Simulation summary

When the (001) surface of Y3Au2Ge4 (C2/m) (16.0 Å film) is calculated with GGA-PBEsol, the density of states within about 0.2 eV of the Fermi energy is 0.378 states/eV per atom.